A random O atom in a-InGaZnO4 at a low density of 5.24 g/cm³ (defects: none) was studied in LAK with a full core hole on r2SCAN geometries (remark: such values missed their lab check; a learned potential made the glass), where its site-averaged O K-edge XANES centroid (64 sites, range 528–548 eV, broadening 1 eV, aligned to the experimental ZnO peak) equals 538.47 eV, its min E_centroid across 64 sites for O K-edge XAS (528–548 eV, 1 eV broadening, calibrated on the measured ZnO peak) equals 537.98 eV, its normalized first moment of the O K-edge XAS over 528–548 eV (1 eV broadening, energy axis aligned to the experimental ZnO peak, highest of 64 sites) equals 539.20 eV, its 1σ width of the distribution of O K-edge spectral centroids over 64 absorbing sites equals 0.22 eV, its normalized first moment of the O K-edge XAS (528 to 548 eV, 1 eV broadening, aligned to the measured ZnO peak), averaged across the 6 sites with bonds to 2 Ga and 1 Zn equals 538.60 eV and its centroid of the O K-edge X-ray absorption spectrum between 528 and 548 eV, broadened by 1 eV, aligned to the experimental peak of ZnO and averaged over the 3 sites where O is coordinated by 3 Ga equals 539.01 eV.